First-principles data

rutile TiO2, (001) film clamped to the lattice of RuO2, space group P42/mnm / HSE06 on r²SCAN+rVV10 geometries (remark: not checked against measurements) / computed VBM–CBM gap 3.5 eV
amorphous In-Ga-Zn oxide (In:Ga:Zn = 3:1:2), O atom (bonded to 2 In and 1 Ga at 1.90 to 2.09 Å), defect-free, quenched sample 6 / DFT-r2SCAN (remark: such values missed their lab check; a learned potential made the glass) / ¹⁷O quadrupole coupling C_Q (eQV_zz/h) 4.06 MHz / quadrupole asymmetry parameter η 0.56
gaseous H2O, name: water / r²SCAN-D4//ωB97X-D3(BJ) (remark: not checked against measurements) / adiabatic ionization potential 12.36 eV
5-layer stack of MoS2 in AbA BcB AbA BcB CaC stacking, sites labeled bottom to top, uppercase for anions and lowercase for cations / r²SCAN+rVV10 / a (constrained to the monolayer lattice constant aML) 3.171 Å / out-of-plane potential difference (top minus bottom, in vacuum) -110.8 mV / out-of-plane 2D polarisation (positive upwards) -0.981 pC/m
amorphous SiC:H dielectric whose H atomic fraction is 42% (represented by Si40C44H60), one He atom, at the bottleneck found in one amorphous cell, encircled by 12 Si and 12 C atoms, centered 1.6 Å from the closest unperturbed network atom, He and H making the closest contact at 1.82 Å / r²SCAN+rVV10 (remark: not checked against measurements; the glass is a bond-switching model) / overall permeation barrier along the optimal minimum-energy path (MEP) through the glass, referenced to the isolated gas species 0.63 eV / percolation barrier for diffusion through the glass, measured from the deepest site 0.60 eV / ZPVE contribution to the permeation energy barrier 0.06 eV
wet-chemical Si-H bond oxidation by aqueous H2O2 in a SiH2(SiH3)-H cluster representing silicon, 3 extra explicit waters, c(etchant) = 1 mol/L, oxidation in one step / r²SCAN-D4/SMD//B3LYP-D4 (remark: this method missed its lab check; the change with temperature is unreliable) / log₁₀(k_TST/s⁻¹) per bond (80 °C, [etchant] = 1 M) -3.8
Si-I, complex formed by substitutional Ge and interstitial Si (Ge(Si)–Si(i)), charge -1, spin 1/2, about Cs symmetry, nucleus: Si with 4 Si at 2.35 to 2.36 Å, 4.33 Å from the atom with the most spin, mean of 2 alike / r²SCAN on HSE06 geometries (remark: probably depends on the cell's size; sensitive to the k-mesh) / atomic spin population (Voronoi partitioning) 0.027 electrons
aqueous [Pd(C2H3N3)(OH)(H2O)2]⁺, square planar, singlet, ligand bound by 1 ring N, protonated at ring N; ligand, in any protonation state: 1,2,4-triazole / B3LYP-D4/C-PCM with no outer waters / Pd–N(ring) bond length 1.992 Å / length of the Pd–O(H) bond 1.965 Å / shortest palladium–water bond length 2.090 Å / longest Pd–OH2 bond length 2.108 Å